With HSE06 on r2SCAN+rVV10 geometries, we obtain for a polar o-phase (Pca21) Hf0.5Zr0.5O2 (010) film with 6 layers of metal ions and vacuum on both sides (P ∥ c, alternating Hf/Zr planes, 1×2 cell, clean) (remark: not checked against measurements; it may have no barrier to the lower form; only metastable; the k-mesh can miss a band edge) an ionisation energy I (mean of top and bottom faces) of 8.11 eV, an electron affinity E_vac − E_C (avg. of both sides) of 2.86 eV and a calculated E_g (counting any surface states) of 5.2 eV.

With r2SCAN+rVV10, we obtain for a free-standing (-111) slab of monoclinic (P21/c) HfO2 with 5 cation layers (surface peroxide formed by adding 4 O to each face of the 44 Å² cell) (remark: not checked against measurements; the k-mesh can miss a band edge) an ionisation energy I (mean of top and bottom faces) of 7.45 eV, an electron affinity E_vac − E_C (avg. of both sides) of 4.69 eV and a calculated E_g (counting any surface states) of 2.8 eV.

With r2SCAN+rVV10, we obtain for a polar o-phase (Pca21) ZrO2 (011) film with 8 layers of metal ions and vacuum on both sides (polar axis c, in-plane lattice relaxed, with areas as cut, with 1 × (OH⁻ added on the positive face and H⁺ added on the negative face) per 38 Å² cell) (remark: not checked against measurements; sensitive to the arrangement of H; the k-mesh can miss a band edge) an ionization potential of the positively poled surface of 7.05 eV, an ionization energy (IE) at the face with negative polarization charge of 6.20 eV, an E_ea (positively polarised face) of 2.91 eV, an electron affinity of the negative polar surface of 2.06 eV and a calculated E_g (counting any surface states) of 4.1 eV.